Simulation summary

B₂NP (space group P3m1)
functional: PET-OMAD-S (machine-learned potential)
G_Hill: 161.4 GPa
modulus of elasticity (Hill average): 386.9 GPa
C11: 378.6 GPa
C12: 83.33 GPa
C13: 108.9 GPa
C33: 618.4 GPa

niobium molybdenum nitride (NbMoN₂) (space group P-6m2)
functional: MACE-MPA-0 (machine-learned potential)
G_Hill: 177.7 GPa
modulus of elasticity (Hill average): 467.8 GPa
C11: 645.7 GPa
C12: 289.5 GPa
C13: 268.8 GPa
C33: 901.1 GPa

intermetallic AlTaNbMo₃ (space group Cmm2)
functional: PET-OMat-S (machine-learned potential)
G_Hill: 59.87 GPa
modulus of elasticity (Hill average): 163.0 GPa
Poisson's ratio (Hill): 0.362
polycrystalline longitudinal sound velocity: 5.282 km s⁻¹
transverse elastic wave velocity in the polycrystal: 2.460 km s⁻¹
θ_D from elastic constants: 324.1 K

lead silicide (Pb₃Si) (space group P-4m2)
functional: PET-OMAD-S (machine-learned potential)
G_Hill: 10.71 GPa
modulus of elasticity (Hill average): 29.17 GPa
C11: 48.85 GPa
C12: 25.16 GPa
C13: 30.87 GPa
C33: 45.43 GPa